L12 YPd3 (after r2SCAN structural relaxation) was studied in r²SCAN, where its ballistic conductance per unit area across the (001) plane equals 0.418 ×10¹⁵ S/m², its ballistic conductance per unit area across the (110) plane equals 0.449 ×10¹⁵ S/m² and its ballistic conductance per unit area across the (111) plane equals 0.477 ×10¹⁵ S/m².
Within r2SCAN with spin–orbit coupling, LaPd2Ga (Pnma) (r2SCAN structure, axes c < b < a) is found to have a ballistic conductance per unit area across the (111) plane of 0.299 ×10¹⁵ S/m².
LiIrIn2 (Fm-3m) was studied in HSE (remark: not checked against measurements), where its ballistic conductance per unit area across the (001) plane equals 0.779 ×10¹⁵ S/m², its ballistic conductance per unit area across the (110) plane equals 0.760 ×10¹⁵ S/m², its ballistic conductance per unit area across the (111) plane equals 0.775 ×10¹⁵ S/m² and its orientation-averaged ballistic conductance per unit area equals 0.771 ×10¹⁵ S/m².
K4P3 (potassium phosphide) (Cmcm, #63) (r2SCAN-relaxed structure, a < b < c) was studied in GGA-PBEsol (remark: without dispersion, so weakly bound layers or chains may lie too far apart), where its ballistic conductance per unit area across the (111) plane equals 0.161 ×10¹⁵ S/m².